Computed values

DFT (r2SCAN) predicts that monoclinic FePt4Ni2Pd in Pm has a calculated density of 15.75 g/cm^3, a mean nearest-neighbor separation of 2.628 Å, a lattice parameter a of 4.644 Å, a unit-cell edge length b of 2.733 Å, a c of 8.984 Å and a lattice angle β of the conventional cell of 101.5 deg. DFT (r2SCAN) predicts that rhombohedral TlSiP in R3m has a calculated density of 5.910 g/cm^3, a mean nearest-neighbor separation of 2.443 Å, a lattice parameter a of 4.089 Å, a c of 30.67 Å and a ⟨d⟩ from the Tl site to its 4 NNs of 2.584 Å. DFT (PBEsol) predicts that rhombohedral Al2HfVN4 in R3m has a calculated density of 7.654 g/cm^3, a mean nearest-neighbor separation of 2.048 Å, a lattice parameter a of 2.965 Å, a c of 29.01 Å and a ⟨d⟩ from the Al site to its 6 NNs of 2.058 Å. When CS2 (phase not stated) is measured, the density is 1.5539 g/cm³ (157.5 K). HSE06+D3 predicts that orthorhombic CS2 in Pbcn has a calculated density of 1.390 g/cm^3, a mean nearest-neighbor separation of 1.542 Å, a lattice parameter a of 6.091 Å, a unit-cell edge length b of 8.015 Å, a c of 7.454 Å and an average distance from the S site to the atoms in its nearest-neighbour shell of 1.542 Å. DFT (PBEsol) predicts that tetragonal LuAsSb in P4/nmm has a calculated density of 8.910 g/cm^3, a mean nearest-neighbor separation of 2.824 Å, a lattice parameter a of 4.128 Å, a c of 8.131 Å and a ⟨d⟩ from the Lu site to its 9 NNs of 3.074 Å. DFT (PBEsol) gives orthorhombic Ta3Fe5 in Cmmm a calculated density of 13.24 g/cm^3, a mean nearest-neighbor separation of 2.500 Å, a lattice parameter a of 6.264 Å, a unit-cell edge length b of 8.037 Å, a c of 4.096 Å and a ⟨d⟩ from the Fe site to its 12 NNs of 2.663 Å. r²SCAN+D3(BJ) predicts that CBr4 in C2/c has a calculated density of 3.697 g/cm^3, a mean nearest-neighbor separation of 1.945 Å, a lattice parameter a of 10.80 Å, a unit-cell edge length b of 5.705 Å, a c of 10.94 Å and a lattice angle β of the conventional cell of 117.9 deg. r²SCAN+rVV10 predicts that rhombohedral CrSb2Se6 in R3 has a calculated density of 5.514 g/cm^3, a mean nearest-neighbor separation of 2.577 Å, a lattice parameter a of 6.491 Å, a c of 19.05 Å and a ⟨d⟩ from the Sb site to its 4 NNs of 2.724 Å.